Simulation summary

r2SCAN meta-GGA gives H1 O5 S1 Tl1 (P1) an energy above hull (E_hull) of 10 meV atom⁻¹, a cohesive energy per atom of 3.87 eV/atom, a volumetric mass density of 5.33 g/cc and a DFT+SOC formation energy of -1.160 eV/atom.
r2SCAN+rVV10 gives Ba1 Bi1 Sb1 (Cmcm) a barium 5p occupation number per atom of 6.0, an occupied Ba 5p band center relative to the Fermi level of -13.72 eV, a bismuth 6s occupation number per atom of 1.9, an occupied Bi 6s band center relative to the Fermi level of -10.33 eV, a bismuth 6p occupation number per atom of 3.7 and an occupied Bi 6p band center relative to the Fermi level of -1.77 eV.
r2SCAN meta-GGA predicts that Ca2 O6 Ru1 Tl2 (C2/m) has a theoretical E_g (insulating spin channel) of 0.61 eV.
r2SCAN meta-GGA gives BaCu2 (I41/amd) (remark: metallic, and in good metals electrons carry most of the heat) a Pugh ratio (K/G) of 2.22, a longitudinal elastic wave velocity (v_l) of 3.39 km s⁻¹, a transverse sound velocity of 1.80 km s⁻¹, an average sound velocity of 2.01 km s⁻¹, a Θ_D of 206 K and a κ_L,min of 0.46 W/(m K).
r2SCAN meta-GGA predicts that In4 La3 Mg4 (Immm) has a reflectivity at 450 nm of 59 %, a reflectivity at 550 nm of 62 %, a reflectivity at 633 nm of 61 % and a reflectivity at 650 nm of 61 %.
r2SCAN meta-GGA gives RhP2 (Pnnm) a plasma energy of 3.67 eV, an rms Fermi velocity ⟨v_F²⟩^(1/2) of 5.23 ×10⁵ m/s, a bulk resistivity × electron mean free path of 19.6 ×10⁻¹⁶ Ω m², a smallest principal plasma frequency of 3.12 eV, a maximum plasma frequency of 4.43 eV and a resistivity–mean free path product along the best axis of 13.3 ×10⁻¹⁶ Ω m².
r2SCAN meta-GGA gives Lu2 Mg1 S4 (Fd-3m) a shear modulus of 28.8 GPa, a Young modulus of 76.1 GPa, a Poisson coefficient of 0.32, a volumetric mass density of 5.08 g/cc, a B of 70.5 GPa and a universal anisotropic index of 0.48.
r2SCAN meta-GGA gives BaPtGe (P213) a mean Bader effective charge Q_B of Ba of 1.29 e, a mean Bader effective charge Q_B of Pt of -1.26 e and a mean Bader effective charge Q_B of Ge of -0.03 e.
r2SCAN+rVV10 predicts that Br8 Cs4 K3 Li1 (R-3m) has a m_h (∥ ab) of 4.5 m_e and a hole effective mass along the c axis of 3.5 m_e.
HSE06 hybrid DFT gives Te3 Y1 Zr1 (C2/m) a theoretical energy band gap of 0.00 eV.
r2SCAN shifted to the HSE06 gap predicts that Ba2 Ga1 Nb1 O6 (Fm-3m) has a photon energy at which the direct absorption coefficient reaches 10 μm⁻¹ of 5.22 eV, an α at 589 nm (direct transitions only) of 0.00 per μm and an ideal solar cell efficiency η (thickness L = 0.5 μm, direct absorption) of 0.0 %.
r2SCAN shifted to the HSE06 gap gives O4 Y2 (C2/m) an index of refraction for b-polarized light (589 nm) of 1.88, an index of refraction at 589 nm for light polarized 35° from the c-axis of 1.88 and a refractive index at 589 nm in a direction 28° from the a axis of 2.03.